Calculated properties

- zirconium(IV) silicate [I4_1/amd, #141], point defect As_Zr: HSE06 (remark: a further charge may be stable; this method missed its lab check) highest stable charge 1 e, lowest stable charge -1 e
- wurtzite AlN with Sc on 16.7% of the cation sites, (0001) film at -1% biaxial strain, one quasi-random Al40Sc8N48 cell, single domain: r2SCAN (remark: not checked against measurements) elastic constant C11 366 GPa, elastic constant C12 155 GPa, elastic constant C13 125 GPa, elastic constant C33 314 GPa, elastic constant C44 105 GPa
- the aqueous equilibrium [Hf(OH)6]²⁻ + C3H4O4 ⇌ [Hf(C3H2O4)(OH)4]²⁻ + 2 H2O, ligand, in any protonation state: malonate: r²SCAN-D4/SMD//B3LYP-D4 with 12 explicit outer waters (remark: not checked against measurements, and ωB97M-V/SMD's mean absolute error on binding constants is 1.8 log units; a structure keeps a stray imaginary mode) log10 of the equilibrium constant at 25 °C 14.5
- bilayer of MoSSe (S-Mo-Se from the bottom) on MoSe2 midway between AbA BaB and AbA CbC stacking, sites lettered from the bottom, anions in capitals, strained to a common lattice: LDA (remark: not checked against measurements) energy relative to AbA BaB stacking 28.17 meV per unit cell, interlayer spacing between the facing atomic planes 3.121 Å, electrostatic potential step (vacuum above minus below) 590.4 mV
- monoclinic Nb6C5, r2SCAN structure, axes c < a < b: PBEsol + Boltzmann transport with a constant mean free path (remark: the same calculation in r2SCAN missed its lab check) apparent carrier density from the size of the mean Hall coefficient at 295 K 2.59 ×10²² cm⁻³, Hall mobility at 295 K per nm of mean free path 1.49 cm²/(V s)
- A15 Mo3Al [Pm-3n, #223], (001) top surface, current in that plane and perpendicular to [100], single crystal with fully diffuse surfaces: r²SCAN + a Boltzmann size-effect model (remark: not checked against measurements; its bulk resistivity comes from a calculation that missed its lab check) square-wire resistivity at 295 K (5 nm wide) 60.9 μΩ cm, square-wire resistivity at 295 K (10 nm wide) 40.1 μΩ cm, square-wire resistivity at 295 K (20 nm wide) 30.0 μΩ cm
- crystalline germanium (Fd-3m) with 6.8×10²⁰ cm⁻³ of bismuth impurities occupying 1.56% of the lattice sites, periodic array of neutral dopants, at the undoped r2SCAN lattice, no spin-orbit coupling, conduction band edge taken at L: TASK on r²SCAN geometries (remark: not checked against measurements) number of free electrons per dopant 1
- an extra Sr atom in organosilicate glass (SiCOH) with two methyl groups to three Si, charge +2, mean over cells: r2SCAN (remark: not checked against measurements; the glass is a bond-switching model) barrier to migrate 10 Å from its lowest site 1.67 eV